Calculated properties

Task: estimate the RPBE-D3//r2SCAN+rVV10 result for Ta(NMe2)5 adsorbed on Ge(100)-(2×1), with one H on each dimer atom (0.78 intact molecules per nm²) (remark: not checked against measurements; at best metastable, as a reacted form is lower in r2SCAN+rVV10).
Answer: E_ads (negative for stable adsorption) -0.77 eV